Computed values

When the reaction C5H13O2Si* + H* → C3H8 + C2H6O2Si* at a full inhibitor layer of trimethoxy(propyl)silane (bound by Si(nPr)(OMe)3 + H* → SiC5H13O2* + CH4O; 2.5 per nm²) on amorphous HfO2 with 6.7 OH per nm² (1.19 nm² cell) is calculated with transition-state theory on optB88-vdW//r²SCAN+rVV10 (remark: r2SCAN+rVV10 missed its lab check on layers' densities and losses; one patch of a glass that a learned potential made; the loss may only thin the layer; with estimated vibrations), the log10(net TOF / s⁻¹) at 150 °C, without competing reactions is -10.6, the log10(net TOF / s⁻¹) at 250 °C, without competing reactions is -5.9, the log10(net TOF / s⁻¹) at 350 °C, without competing reactions is -2.6 and the log10(net TOF / s⁻¹) at 450 °C, without competing reactions is -0.3. When the reaction HfCp(NMe2)3 → C11H22HfN3* + H* (by C-H scission; HfCp(NMe2)3 = (cyclopentadienyl)tris(dimethylamido)hafnium) at a full inhibitor layer of 3-hexyne (bound by hexyne → C6H9* + ½ H2; 3.4 per nm²) on clean (110) facet of W (10 Pa gas pressure, 1.48 nm² cell) is calculated with transition-state theory on r²SCAN+rVV10 (remark: not checked against measurements; a product has no bond to the surface, and might desorb; assumes that the H is carried off; with estimated vibrations), the log10(net TOF / s⁻¹) at 150 °C, without competing reactions is -27.5, the log10(net TOF / s⁻¹) at 250 °C, without competing reactions is -23.6 and the log10(net TOF / s⁻¹) at 350 °C, without competing reactions is -20.9. When the reaction [C4H7O2]* + HfCl4 → Cl* + [C4H7O2]HfCl3 at a full inhibitor layer of butanoic acid (bound by nPrCOOH + NH2* → C4H7O2* + NH3; 4.3 per nm²) on a-Si3N4 surface bearing 4.3 NH2 groups and 4.3 NH groups per nm² (10 Pa gas pressure, 1.16 nm² cell) is calculated with transition-state theory on HSE06-D3(BJ)//r²SCAN+rVV10 (remark: not checked against measurements; a higher saddle may lie on the way; an unconfirmed saddle; its edge-sharing tetrahedra may be unusually reactive; one patch of a glass that a learned potential made; the separated products may be too high; the slab has a lower form; with estimated vibrations), the log10(net TOF / s⁻¹) at 150 °C, without competing reactions is -24.8, the log10(net TOF / s⁻¹) at 250 °C, without competing reactions is -19.4 and the log10(net TOF / s⁻¹) at 350 °C, without competing reactions is -16.6. We ran transition-state theory on rev-vdW-DF2//r²SCAN+rVV10 on the reaction O-H* + Ru(chd)(CO)3 → O-Ru(CO)3(chd·H)* (Ru(chd)(CO)3 = tricarbonyl(1,3-cyclohexadiene)ruthenium) at a full inhibitor layer of acetic acid (bound by AcOH + OH* → C2H3O2* + H2O; 0.7 per nm²) on methylated amorphous SiO2 with 2.8 × 10¹⁴ Si-CH3/cm² and 1.4 × 10¹⁴ OH/cm² (SiOCH model) (10 Pa gas pressure, 1.45 nm² cell) (remark: not checked against measurements; a higher saddle may lie on the way; an unconfirmed saddle; one patch of a glass that a learned potential made; the product can fall back, so it assumes a further step that takes 1 s; the slab may have a lower form; with estimated vibrations) and found that its log10(net TOF / s⁻¹) at 150 °C, without competing reactions is -40.0, its log10(net TOF / s⁻¹) at 250 °C, without competing reactions is -35.4 and its log10(net TOF / s⁻¹) at 350 °C, without competing reactions is -32.2. We ran transition-state theory on rev-vdW-DF2//r²SCAN+rVV10 on the reaction InMe3 → InCH3* + CH3* + CH3* (in which further bonds part too; InMe3 = trimethylindium) on clean (110) facet of Mo (10 Pa gas pressure, 1.12 nm² cell) (remark: this method missed its lab check on sticking probabilities; an upper limit; no saddle was found; other bonds change too) and found that its log10(net TOF / s⁻¹) at 150 °C, without competing reactions is 4.3, its log10(net TOF / s⁻¹) at 250 °C, without competing reactions is 4.3, its log10(net TOF / s⁻¹) at 350 °C, without competing reactions is 4.2 and its log10(net TOF / s⁻¹) at 450 °C, without competing reactions is 4.2. We ran transition-state theory on optB88-vdW//r²SCAN+rVV10 on the reaction [C6H6N]* + MoOCl4 → Cl* + [C6H6N]MoOCl3 at a full inhibitor layer of aniline (bound by aniline → C6H6N* + ½ H2; 4.5 per nm²) on clean TiN (100) facet (10 Pa gas pressure, 1.78 nm² cell) (remark: not checked against measurements; an unconfirmed saddle; its electronic state is in doubt; other bonds change too; the adsorbed precursor is ionized, so this holds only at about one per cell; with estimated vibrations) and found that its log10(net TOF / s⁻¹) at 250 °C, without competing reactions is 0.9, its log10(net TOF / s⁻¹) at 400 °C, without competing reactions is 0.4 and its log10(net TOF / s⁻¹) at 550 °C, without competing reactions is 0.0. When the reaction O-H* + Ru(tmm)(CO)3 → O-Ru(CO)3(tmm·H)* (Ru(tmm)(CO)3 = tricarbonyl(trimethylenemethane)ruthenium) at a full inhibitor layer of butylphosphonic acid (bound by BuPO3H2 + OH* → PC4H10O3* + H2O; 4.5 per nm²) on hydroxylated (-111) surface of monoclinic ZrO2, with 4.5 bridging OH groups per nm² (10 Pa gas pressure, 1.33 nm² cell) is calculated with transition-state theory on r²SCAN+rVV10 (remark: not checked against measurements; a structure isn't fully relaxed; from a constrained structure, not a true saddle; other bonds change too; the final products' energy is unknown; the reference layer relaxed to a lower form; with estimated vibrations), the log10(net TOF / s⁻¹) at 150 °C, without competing reactions is -79.7, the log10(net TOF / s⁻¹) at 250 °C, without competing reactions is -64.6 and the log10(net TOF / s⁻¹) at 350 °C, without competing reactions is -54.3. When the reaction [CH3O3S]* + Mo(CO)6 → [CH3O3S]Mo(CO)5* + CO at a full inhibitor layer of methanesulfonic acid (bound by MeSO3H + OH* → CH3SO3* + H2O; 3.6 per nm²), less one molecule per cell, on amorphous Al2O3 with 7.2 OH per nm² (1.11 nm² cell, gas at 10 Pa) is calculated with transition-state theory on ωB97M-V//r²SCAN+rVV10 (remark: not checked against measurements; one patch of a glass that a learned potential made; the slab has a lower form; with estimated vibrations), the log10(net TOF / s⁻¹) at 150 °C, without competing reactions is -8.2, the log10(net TOF / s⁻¹) at 250 °C, without competing reactions is -6.5 and the log10(net TOF / s⁻¹) at 350 °C, without competing reactions is -5.4. We ran transition-state theory on HSE06-D3(BJ)//r²SCAN+rVV10 on the reaction [C2H3O2]* + Ru(tmm)(CO)3 → [C2H3O2]Ru(tmm)(CO)2* + CO (Ru(tmm)(CO)3 = tricarbonyl(trimethylenemethane)ruthenium) at a full inhibitor layer of acetic acid (bound by AcOH + OH* → C2H3O2* + H2O; 4.1 per nm²) on amorphous MoO3 with 4.1 OH/nm² (model of the native oxide on Mo) (10 Pa gas pressure, 1.46 nm² cell) (remark: not checked against measurements; a structure isn't fully relaxed; from a constrained structure, not a true saddle; one patch of a glass that a learned potential made; the reference layer relaxed to a lower form; with estimated vibrations) and found that its log10(net TOF / s⁻¹) at 150 °C, without competing reactions is -19.8, its log10(net TOF / s⁻¹) at 250 °C, without competing reactions is -16.1 and its log10(net TOF / s⁻¹) at 350 °C, without competing reactions is -13.6. When the reaction Zr(NMe2)4 → Zr(NMe2)3* + NMe2* (Zr(NMe2)4 = tetrakis(dimethylamido)zirconium) on clean (111) facet of Cu (10 Pa gas pressure, 0.88 nm² cell) is calculated with transition-state theory on optB88-vdW//r²SCAN+rVV10 (remark: r2SCAN+rVV10 missed its lab check on sticking probabilities; crowded by its periodic images; the product can fall back, so it assumes a further step that takes 1 s), the log10(net TOF / s⁻¹) at 150 °C, without competing reactions is -1.3, the log10(net TOF / s⁻¹) at 250 °C, without competing reactions is -3.7, the log10(net TOF / s⁻¹) at 350 °C, without competing reactions is -5.9 and the log10(net TOF / s⁻¹) at 450 °C, without competing reactions is -7.4. When the reaction Si-H* + AcOH → Si-OAc* + H2 (AcOH = acetic acid) on Si(100)-(2×1), with one H on each dimer atom (1.18 nm² cell, gas at 10 Pa) is calculated with transition-state theory on r²SCAN+rVV10 (remark: this method missed its lab check on sticking probabilities), the log10(net TOF / s⁻¹) at 150 °C, without competing reactions is -8.1, the log10(net TOF / s⁻¹) at 250 °C, without competing reactions is -6.5, the log10(net TOF / s⁻¹) at 350 °C, without competing reactions is -5.4 and the log10(net TOF / s⁻¹) at 450 °C, without competing reactions is -4.6. We ran transition-state theory on optB88-vdW//r²SCAN+rVV10 on the reaction MoCl5 → MoCl4* + Cl* at a full inhibitor layer of acetic acid (bound by AcOH + OH* → C2H3O2* + H2O; 5.7 per nm²), less one molecule per cell, on OH-terminated wz-CoO(0001), 5.7 bridge-bonded OH per nm², a model for cobalt's native oxide (10 Pa gas pressure, 1.40 nm² cell) (remark: not checked against measurements; from a constrained structure, not a true saddle; in the adsorbed product the ligand only bridges to the surface; its electronic state is in doubt; other bonds change too; the rate leaves out the wait in a deeper state, so may be far too fast; the top may be a constrained point on the way into the layer; this method nearly closes the oxide's gap; with estimated vibrations) and found that its log10(net TOF / s⁻¹) at 250 °C, without competing reactions is 4.1, its log10(net TOF / s⁻¹) at 400 °C, without competing reactions is 4.1 and its log10(net TOF / s⁻¹) at 550 °C, without competing reactions is 4.0. We ran transition-state theory on r²SCAN+rVV10 on the reaction MoO2Cl2 → MoOCl2* + O* on bare cubic TaN(100), distorted (10 Pa gas pressure, 1.54 nm² cell) (remark: this method missed its lab check on sticking probabilities; a higher saddle may lie on the way; a structure isn't fully relaxed; its electronic state is in doubt; other bonds change too; the ideal slab's distortion is peculiar to this cell; the product can fall back, so it assumes a further step that takes 1 s; the product is barely a minimum; the saddle may be that of another motion; with estimated vibrations) and found that its log10(net TOF / s⁻¹) at 150 °C, without competing reactions is -15.4, its log10(net TOF / s⁻¹) at 250 °C, without competing reactions is -12.4, its log10(net TOF / s⁻¹) at 350 °C, without competing reactions is -10.3 and its log10(net TOF / s⁻¹) at 450 °C, without competing reactions is -8.8. We ran transition-state theory on optB88-vdW//r²SCAN+rVV10 on the reaction [C6H15O3Si]* + Ru(EtCp)2 → EtCp* + [C6H15O3Si]Ru(EtCp)* (Ru(EtCp)2 = bis(ethylcyclopentadienyl)ruthenium) at a full inhibitor layer of trimethoxy(propyl)silane (bound by Si(nPr)(OMe)3 → SiC6H15O3* + ½ H2; 1.9 per nm²) on clean (0001) facet of Ru (10 Pa gas pressure, 1.57 nm² cell) (remark: not checked against measurements; a higher saddle may lie on the way; the product can fall back, so it assumes a further step that takes 1 s; with estimated vibrations) and found that its log10(net TOF / s⁻¹) at 150 °C, without competing reactions is -35.9, its log10(net TOF / s⁻¹) at 250 °C, without competing reactions is -31.9 and its log10(net TOF / s⁻¹) at 350 °C, without competing reactions is -29.1. We ran transition-state theory on HSE06-D3(BJ)//r²SCAN+rVV10 on the reaction O-[C4H12NSi]* + Hf(NMe2)4 → O-Hf(NMe2)3* + [C4H12NSi]NMe2* (Hf(NMe2)4 = tetrakis(dimethylamido)hafnium) at a full inhibitor layer of bis(dimethylamino)dimethylsilane (bound by SiMe2(NMe2)2 + H* → SiC4H12N* + C2H7N; 2.0 per nm²), less one molecule per cell, on OH-terminated amorphous TiO2 (4.1 OH nm⁻²) (10 Pa gas pressure, 1.46 nm² cell) (remark: not checked against measurements; from a constrained structure, not a true saddle; one patch of a glass that a learned potential made; the product can fall back, so it assumes a further step that takes 1 s; the true top may be higher; with estimated vibrations) and found that its log10(net TOF / s⁻¹) at 150 °C, without competing reactions is -8.0, its log10(net TOF / s⁻¹) at 250 °C, without competing reactions is -6.2 and its log10(net TOF / s⁻¹) at 350 °C, without competing reactions is -8.1. We ran transition-state theory on HSE06-D3(BJ)//r²SCAN+rVV10 on the reaction BCl3 → BCl2* + Cl* on bare Si0.5Ge0.5(100), with buckled dimers (p(2×2)) (1.22 nm² cell, gas at 10 Pa) (remark: r2SCAN+rVV10 missed its lab check on sticking probabilities; no saddle was found; one random arrangement of the alloy; the product can fall back, so it assumes a further step that takes 1 s) and found that its log10(net TOF / s⁻¹) at 150 °C, without competing reactions is 4.4, its log10(net TOF / s⁻¹) at 250 °C, without competing reactions is 4.3, its log10(net TOF / s⁻¹) at 350 °C, without competing reactions is 3.8 and its log10(net TOF / s⁻¹) at 450 °C, without competing reactions is 1.8. We ran transition-state theory on rev-vdW-DF2//r²SCAN+rVV10 on the reaction Hf(NO3)4 → Hf(NO3)3* + NO3* on amorphous WO3, OH coverage 4.1 nm⁻² (native WOx model) (10 Pa gas pressure, 1.46 nm² cell) (remark: this method missed its lab check on sticking probabilities; one patch of a glass that a learned potential made; the product can fall back, so it assumes a further step that takes 1 s; the saddle covers only part of the step; with estimated vibrations) and found that its log10(net TOF / s⁻¹) at 150 °C, without competing reactions is -3.2, its log10(net TOF / s⁻¹) at 250 °C, without competing reactions is -5.4, its log10(net TOF / s⁻¹) at 350 °C, without competing reactions is -6.9 and its log10(net TOF / s⁻¹) at 450 °C, without competing reactions is -7.9.